Calculations on a film of Nb21S8(100) on ZrN(100) with r²SCAN+rVV10 yield a work of separation of 2.91 J m⁻², a shortest nearest-neighbor distance across the interface of 2.23 Å and a V_CPD of 1.80 eV.

Calculations on a film of AgCu2PS4(010) on monoclinic HfO2(111) with r²SCAN+rVV10 yield a work of separation of 0.648 J m⁻², a shortest nearest-neighbor distance across the interface of 2.01 Å and an interface dipole potential of 0.216 eV.

Calculations on a film of LaRh2(110) on TiC(100) with r²SCAN+rVV10 yield a work of separation of 2.93 J m⁻², a shortest nearest-neighbor distance across the interface of 1.96 Å and a V_CPD of -0.698 eV.

Calculations on a film of ZrOS(110) on AlAs(110) with r²SCAN+rVV10 yield a work of separation of 1.51 J m⁻², a shortest nearest-neighbor distance across the interface of 1.93 Å and an interface dipole potential of -0.752 eV.

With r²SCAN+rVV10, we obtain for a film of RbCl(110) on Sb2S3(100) a work of separation of 0.207 J m⁻², a shortest nearest-neighbor distance across the interface of 3.12 Å and an interface dipole potential of -0.582 eV.

Calculations on Pnma MoO3(100) on Fm-3m Rb2S(110) with r²SCAN+rVV10 yield a work of separation of 0.581 J m⁻², a shortest nearest-neighbor distance across the interface of 2.85 Å and an interface dipole potential of 2.96 eV.

Calculations on a film of SnO(001) on CuBr(110) with r²SCAN+rVV10 yield a work of separation of 0.402 J m⁻², a shortest nearest-neighbor distance across the interface of 2.48 Å and an interface dipole potential of -1.04 eV.

Calculations on a film of TiAl(101) on Ti(0001), fit 2 with r²SCAN+rVV10 yield a work of separation of 4.41 J m⁻², a shortest nearest-neighbor distance across the interface of 2.83 Å and a V_CPD of -0.270 eV.